{"formula": "V4MgO10", "sg": "Amm2, #38", "xc": "r²SCAN+U", "distance to the next valence band of its spin [eV]": 0.14}